Calculated properties

- a Ge dangling bond (backed by three Ge) near the interface of GeO2 on Ge(001), 1.5 Å into the Ge from interface 2, total charge +1, reaction: Ge-H + H in a bond of the channel → bare Ge + H2: HSE06 (remark: one path at one site in one model; an end point may not be fully relaxed; more than one step, with one saddle converged; not checked against measurements) energy at the top of the reaction barrier, taking an isolated uncharged dangling bond plus free H2 plus a hole at the germanium valence-band top as zero 1.04 eV
- germanium dangling bond back-bonded to three germanium atoms near the interface of HfO2 with Ge(001), 0.7 Å into the Ge from interface 2, the lower (001) face of Ge against HfO2, total charge +1, reaction: Ge-H + H on an anion → bare Ge + H2: r2SCAN (remark: one path at one site in one model; the H2 is bound to the site; a doubtful saddle; no saddle lies above both ends; not checked against measurements) energy at the top of the reaction barrier, taking an isolated uncharged dangling bond plus free H2 plus a hole at the germanium valence-band top as zero 0.42 eV